Computed values

Ba8Zn3HgAs2P6 in P1 / DFT-r2SCAN (remark: doubtful: it includes the strain energy of another functional's geometry) / E<sub>mix</sub> (ref. Ba<sub>4</sub>Hg<sub>2</sub>AsP<sub>3</sub> and Ba<sub>4</sub>Zn<sub>2</sub>AsP<sub>3</sub>, both P1) 3.637 meV atom⁻¹